First-principles data

a Si dangling bond (backed by two Si and one O) near the interface of HfSiO4 on Si(001), 0.7 Å into the Si from interface 1, the upper (001) face of Si against HfSiO4, total charge 0, reaction: Si-H + H′2 → Si-H′ + HH′ by RPBE (remark: one path at one site in one model; the products have a lower arrangement; the same calculation in HSE06 missed its lab check) → ΔE of the final state (reference: passivated site alone at q = 0 and free H2) 0.73 eV